DFT results

rev-vdW-DF2 predicts that the reaction Al(Me-amd)(CH3)* → Al(Me-amd)* + CH3* on Ru(10-15) (Me-amd: N,N'-dimethylacetamidinate) (remark: this method missed its lab check) has an activation energy from the adsorbed reactant of 0.00 eV.